Calculated properties

## 4H-silicon carbide, arsenic-beryllium pair (As_Si–Be_Si), 4H polytype, charge -1, on the Si site with 4 C at 1.89 to 1.90 Å, atom: Be with 4 C at 1.88 to 1.91 Å, part of the defect
r²SCAN ΔSCF results
remark: such values missed their lab check, which had only other elements; functionals differ on Be's initial-state shifts
Be 1s initial-state CLS vs. Be_Si (q = -2): 0.39 eV
final-state contribution to the Be 1s core-level shift relative to Be on the Si site in charge state -2: 0.02 eV

## zinc-blende GaAs [F-43m], As on Ga's site next to Be on Ga's site, charge -1, atom: Be with 4 As at 2.29 Å, part of the defect
r²SCAN ΔSCF results
remark: such values missed their lab check, which had only other elements; one k-point can split like atoms by about 0.3 eV; functionals differ on Be's initial-state shifts
Be 1s initial-state CLS vs. Be_Ga (q = -1): 0.04 eV

## C (carbon) [Fd-3m], boron-beryllium pair (B_C–Be_C), charge -1, atom: Be with 3 C at 1.60 Å and 1 B at 2.02 Å, part of the defect
r²SCAN ΔSCF results
remark: such values missed their lab check, which had only other elements; one k-point can split like atoms by about 0.3 eV; functionals differ on Be's initial-state shifts
Be 1s initial-state CLS vs. Be_C (q = -2): 2.99 eV
final-state contribution to the Be 1s core-level shift relative to Be on the C site in charge state -2: -0.02 eV